DFT results

We ran HSE06 ΔSCF on r²SCAN+rVV10 geometries on a surface O atom (bonded to 3 Hf, and to B of the adsorbate; 1.1 Å below the adsorbate-free surface's top heavy atom) beside intact adsorbed BH3 on hydroxylated monoclinic HfO2(-111), with 2.3 terminal OH and 2.3 bridging OH per nm² (coverage 0.76 per nm²) (remark: its lab check passed, but had no case like this) and found that its core-level O 1s binding energy (from the vacuum level of the adsorbate-free surface, calibrated to one measured line) is 536.53 eV and its core-level O 1s binding-energy shift (relative to the substrate's own line) is 1.34 eV.
When a surface O atom (bonded to 3 Zn, and to In of the adsorbate; 0.1 Å below the adsorbate-free surface's top heavy atom) beside the adsorbed product of the step O-H* + InEt3 → O-InEt2* + C2H6 on hydroxyl-terminated wurtzite ZnO(0001) with bridging OH at a surface density of 5.6 nm⁻² (adsorbed at an areal density of 0.92/nm²) is calculated with PBEsol ΔSCF on r²SCAN+rVV10 geometries (remark: its lab check passed, but had no case like this; the slab has an unscreened polarization field; the slab's own field lowers the top's lines by roughly 0.2 eV against the substrate's; the product may have lower forms), the core-level O 1s binding energy (from the vacuum level of the adsorbate-free surface, calibrated to one measured line) is 532.66 eV and the core-level O 1s binding-energy shift (relative to the substrate's own line) is -0.87 eV.
When a surface O atom (bonded to 3 Cu, and to Si of the adsorbate; level with the adsorbate-free surface's top heavy atom) beside reacted SiHCl3 (split into Cl2HSi (on Cu and O) and Cl (on Cu)) on clean (111) surface of Cu₂O (adsorbed at an areal density of 0.81/nm²) is calculated with PBEsol ΔSCF on r²SCAN+rVV10 geometries (remark: its lab check passed, but had no case like this; another termination may be more stable; the surface is metastable, as it has a lower form; includes a rearrangement of the slab; other products may be lower), the core-level O 1s binding energy (from the vacuum level of the adsorbate-free surface, calibrated to one measured line) is 537.47 eV and the core-level O 1s binding-energy shift (relative to the substrate's own line) is 1.47 eV.
When an O atom (bonded to As and 2 Ga of the surface) of reacted O3 (split into O2 (on As and Ga) and O (on As and Ga)) on bare In0.5Ga0.5As(110) (coverage 0.69 per nm²) is calculated with PBEsol ΔSCF on r²SCAN+rVV10 geometries (remark: its lab check passed, but had no case like this; the alloy is an ordered stand-in; other products may be lower), the core-level O 1s binding energy (from the vacuum level of the adsorbate-free surface, calibrated to one measured line) is 535.61 eV.
When an O atom (in a molecule with no bond to the surface; bonded to C; accepting an H bond from O) of intact adsorbed butanal on α-cristobalite SiO2(101) with 2.4 OSiMe3 and 2.4 OH per nm² (coverage 0.61 per nm²) is calculated with PBEsol ΔSCF on r²SCAN+rVV10 geometries (remark: its lab check passed, but had no case like this; one of several forms of this termination; at best metastable, as a reacted form is lower; less sure, as electrons probably drifted into a level that the hole pulls down), the core-level O 1s binding energy (from the vacuum level of the adsorbate-free surface, calibrated to one measured line) is 537.52 eV and the core-level O 1s binding-energy shift (relative to the substrate's own line) is 0.30 eV.
When a surface O atom (bonded to Ga and In, and to Al of the adsorbate; 1.2 Å below the adsorbate-free surface's top heavy atom) beside the adsorbed product of the step O-H* + O-AlEt2* → (O)2AlEt* + C2H6 (earlier: AlEt3 monomer binds at O-H and loses Et as C2H6) on amorphous InGaZnO4 with 6.9 OH per nm² (coverage 0.86 per nm²) is calculated with PBEsol ΔSCF on r²SCAN+rVV10 geometries (remark: its lab check passed, but had no case like this; one small patch, and a learned potential made the glass; the surface is metastable, as it has a lower form; the product may have lower forms), the core-level O 1s binding energy (from the vacuum level of the adsorbate-free surface, calibrated to one measured line) is 535.35 eV and the core-level O 1s binding-energy shift (relative to the substrate's own line) is 0.71 eV.
We ran PBEsol ΔSCF on r²SCAN+rVV10 geometries on a surface O atom (bonded to 2 Al, and to V of the adsorbate; accepting an H bond from O; 0.1 Å above the adsorbate-free surface's top heavy atom) beside the adsorbed product of the step O-H* + VO(OiPr)3 → O-VO(OiPr)2* + iPrOH on hydroxylated α-Al₂O₃(0001) (15.3 bridging OH/nm²) (adsorbed at an areal density of 0.73/nm²) (remark: its lab check passed, but had no case like this; the product may have lower forms) and found that its core-level O 1s binding energy (from the vacuum level of the adsorbate-free surface, calibrated to one measured line) is 534.91 eV and its core-level O 1s binding-energy shift (relative to the substrate's own line) is 0.57 eV.
We ran r²SCAN ΔSCF on r²SCAN+rVV10 geometries on an O atom (in a molecule with no bond to the surface; bonded to H and C; donating an H bond to N) of intact adsorbed iPrOH on amorphous Si₃N₄ bearing 4.3 NH₂ groups and 4.3 NH groups per square nanometer (adsorbed at an areal density of 0.86/nm²) (remark: its lab check passed, but had no case like this; one small patch, and a learned potential made the glass; the surface is metastable, as it has a lower form) and found that its core-level O 1s binding energy (from the vacuum level of the adsorbate-free surface, calibrated to one measured line) is 536.20 eV.
We ran HSE06 ΔSCF on r²SCAN+rVV10 geometries on a surface O atom (bonded to 3 La, and to Hf of the adsorbate; 0.3 Å below the adsorbate-free surface's top heavy atom) beside the adsorbed product of the step O-Hf(NEtMe)3* + H2O → O-Hf(NEtMe)2(OH)* + HNEtMe (earlier: Hf(NEtMe)4 binds at O-H and loses NEtMe as HNEtMe) on hydroxyl-covered hexagonal La₂O₃(0001) bearing 10.0 OH groups per square nanometer (adsorbed at an areal density of 0.83/nm²) (remark: its lab check passed, but had no case like this; one of several forms of this termination; the surface is metastable, as it has a lower form; the product may have lower forms; a little less sure, as it converged slowly) and found that its core-level O 1s binding energy (from the vacuum level of the adsorbate-free surface, calibrated to one measured line) is 532.41 eV.
When an O atom (in CHO2; bonded to C, and to Ti of the surface; one of 2 alike) of reacted HCOOH (split into CHO2 (on Ti) and H (on O)) on bare rutile TiO2(110) (coverage 0.87 per nm²) is calculated with HSE06 ΔSCF on r²SCAN+rVV10 geometries (remark: other products may be lower), the core-level O 1s binding energy (from the vacuum level of the adsorbate-free surface, calibrated to one measured line) is 538.12 eV and the core-level O 1s binding-energy shift (relative to the substrate's own line) is 1.98 eV.
When an O atom (in C7H12HfNO; bonded to H and Hf, and to Zr of the surface) of the adsorbed product of the step O-Hf(C5H5)(NMe2)2* + H2O → O-Hf(C5H5)(NMe2)(OH)* + HNMe2 (earlier: HfCp(NMe2)3 binds at O-H and loses NMe2 as HNMe2) on hydroxylated monoclinic ZrO₂(001) surface (7.5 bridging OH/nm²) (adsorbed at an areal density of 0.93/nm²) is calculated with PBEsol ΔSCF on r²SCAN+rVV10 geometries (remark: its lab check passed, but had no case like this; the product may have lower forms), the core-level O 1s binding energy (from the vacuum level of the adsorbate-free surface, calibrated to one measured line) is 536.82 eV and the core-level O 1s binding-energy shift (relative to the substrate's own line) is 1.69 eV.
We ran PBEsol ΔSCF on r²SCAN+rVV10 geometries on an O atom (in CO; bonded to C, and to 2 W of the surface) of reacted COS (split into CO (on W) and S (on W)) on clean W(110) surface (adsorbed at an areal density of 0.88/nm²) (remark: its lab check passed, but had no case like this; other products may be lower) and found that its core-level O 1s binding energy (from the Fermi level, calibrated to one measured line) is 531.89 eV.
When an O atom (bonded to 1 W at 1.99 Å and 2 Hf at 2.09 to 2.14 Å; 2.2 Å from the defect's centre; 2.1 Å into the monoclinic HfO2(010) from the electrode's outer plane) at an O vacancy (1.8 Å into the monoclinic HfO2(010) from the electrode's outer plane) in a stack of monoclinic HfO2(010) between W(110) electrodes with 5.6 more O per nm² is calculated with LAK ΔSCF on r²SCAN geometries (remark: atoms' shifts narrowly missed their lab check; one small model of the interface; the oxide's binding energies are probably too high), the core-level O 1s binding energy (from the Fermi level, calibrated to one measured line) is 530.25 eV.
We ran PBEsol ΔSCF on r²SCAN+rVV10 geometries on an O atom (bonded to P and In of the surface) of reacted RuO4 (split into O3Ru (on In and P) and O (on In and P)) on clean (110) surface of InP (adsorbed at an areal density of 0.68/nm²) (remark: its lab check passed, but had no case like this; other products may be lower) and found that its core-level O 1s binding energy (from the vacuum level of the adsorbate-free surface, calibrated to one measured line) is 536.27 eV.
When a surface O atom (bonded to 2 H and Al; donating an H bond to Cl, donating an H bond to O; level with the adsorbate-free surface's top heavy atom) beside intact adsorbed AlCl3 on OH/H-terminated AlN(101̄0) (one OH on each top-layer Al, one H on each top-layer N) (adsorbed at an areal density of 1.08/nm²) is calculated with PBEsol ΔSCF on r²SCAN+rVV10 geometries (remark: its lab check passed, but had no case like this; the surface is metastable, as it has a lower form; a bond of the surface opens), the core-level O 1s binding energy (from the vacuum level of the adsorbate-free surface, calibrated to one measured line) is 538.61 eV.
We ran r²SCAN ΔSCF on r²SCAN+rVV10 geometries on a surface O atom (bonded to Ga, and to Si of the adsorbate; 0.5 Å above the adsorbate-free surface's top heavy atom) beside reacted Si2Cl6 (split into Cl4Si2 (on O) and 2 × Cl (on Ga)) on clean β-Ga₂O₃(010) slab (adsorbed at an areal density of 0.73/nm²) (remark: its lab check passed, but had no case like this; the surface is metastable, as it has a lower form; other products may be lower) and found that its core-level O 1s binding energy (from the vacuum level of the adsorbate-free surface, calibrated to one measured line) is 537.15 eV, its core-level O 1s binding-energy shift (relative to the substrate's own line) is 0.81 eV, its initial-state part of the O 1s shift (relative to the substrate's own line) is 0.63 eV and its final-state (screening) part of the O 1s shift (relative to the substrate's own line) is 0.18 eV.
We ran r²SCAN ΔSCF on an O atom (bonded to 3 Hf at 2.02 to 2.17 Å; 3.8 Å into the amorphous HfO2 from the electrode's outer plane) in a stack of amorphous HfO₂ capacitor with TiN(111) electrodes and 5.2 excess O atoms per nm² (remark: atoms' shifts narrowly missed their lab check; one small model of the interface; the stack has a lower, rebuilt form; the oxide's binding energies are probably too high) and found that its core-level O 1s binding energy (from the Fermi level, calibrated to one measured line) is 531.60 eV.
We ran r²SCAN ΔSCF on r²SCAN+rVV10 geometries on a surface O atom (bonded to Ge, and to Hf of the adsorbate; 0.1 Å above the adsorbate-free surface's top heavy atom) beside reacted HfCp(NMe2)3 (turned into C11H24HfN3 (with H from the slab, on O)) on (2×1)-reconstructed Ge(100) surface with one Ge–OH and one Ge–H per dimer, all Ge–OH on the same side of the row (adsorbed at an areal density of 0.78/nm²) (remark: its lab check passed, but had no case like this; other products may be lower) and found that its core-level O 1s binding energy (from the vacuum level of the adsorbate-free surface, calibrated to one measured line) is 534.50 eV.
We ran HSE06 ΔSCF on r²SCAN+rVV10 geometries on a surface O atom (bonded to Si, and to Ti of the adsorbate; level with the adsorbate-free surface's top heavy atom) beside the adsorbed product of the step O-H* + TiCl4 → O-TiCl3* + HCl on (OH + H)/Si₀.₅Ge₀.₅(100) (Si–OH and Ge–H on each dimer, alternate sides of the row) (adsorbed at an areal density of 0.82/nm²) (remark: its lab check passed, but had no case like this; one random arrangement of the alloy; the product may have lower forms; less sure, as electrons probably drifted into a level that the hole pulls down) and found that its core-level O 1s binding energy (from the vacuum level of the adsorbate-free surface, calibrated to one measured line) is 536.09 eV.
When a surface O atom (bonded to 2 H and Ga; donating 2 H bonds to O; level with the adsorbate-free surface's top heavy atom; one of 2 alike) beside the adsorbed product of the step O-H* + ZnEt2 → O-ZnEt* + C2H6 on GaN(0001) with 0.75 ML OH and 0.25 ML H₂O together capping every top Ga atom (adsorbed at an areal density of 0.95/nm²) is calculated with PBEsol ΔSCF on r²SCAN+rVV10 geometries (remark: its lab check passed, but had no case like this; the slab has an unscreened polarization field; the surface is metastable, as it has a lower form; the slab's own field lowers the top's lines by roughly 0.2 eV against the substrate's; the product may have lower forms), the core-level O 1s binding energy (from the vacuum level of the adsorbate-free surface, calibrated to one measured line) is 538.05 eV.
We ran PBEsol ΔSCF on r²SCAN+rVV10 geometries on a surface O atom (bonded to 3 Ru, and to Hf of the adsorbate; 0.1 Å above the adsorbate-free surface's top heavy atom) beside intact adsorbed Hf(MeCp)2Me(OMe) on Ru(0001)-(2×2) with 0.25 ML of O in hcp sites (adsorbed at an areal density of 0.57/nm²) (remark: its lab check passed, but had no case like this; at best metastable, as a reacted form is lower) and found that its core-level O 1s binding energy (from the Fermi level, calibrated to one measured line) is 530.83 eV.
When a surface O atom (bonded to 2 H and Ta; donating an H bond to Cl; 2.0 Å below the adsorbate-free surface's top heavy atom) beside the adsorbed product of the step O-H* + TaCl5 → O-TaCl4* + HCl on amorphous Ta₂O₅ with 4.7 OH groups/nm² (adsorbed at an areal density of 0.79/nm²) is calculated with r²SCAN ΔSCF on r²SCAN+rVV10 geometries (remark: its lab check passed, but had no case like this; one small patch, and a learned potential made the glass; the surface is metastable, as it has a lower form; the product may have lower forms), the core-level O 1s binding energy (from the vacuum level of the adsorbate-free surface, calibrated to one measured line) is 538.57 eV, the core-level O 1s binding-energy shift (relative to the substrate's own line) is 3.34 eV, the initial-state part of the O 1s shift (relative to the substrate's own line) is 1.36 eV and the final-state (screening) part of the O 1s shift (relative to the substrate's own line) is 1.98 eV.